Simulation summary

When orthorhombic chromium monoboride (+2% axial strain in the [010] direction) is calculated with r2SCAN, the lowest optical-branch frequency at the BZ center (negative for an imaginary mode) is 276.5 cm⁻¹.
We ran PBEsol on LiGaSiO4 (C2/m) (P = 4 GPa) and found that its lowest optical-branch frequency at the BZ center (negative for an imaginary mode) is 107.7 cm⁻¹, its mean clamped-ion dielectric constant is 3.426 and its orientationally averaged refractive index in the long-wavelength limit is 1.851.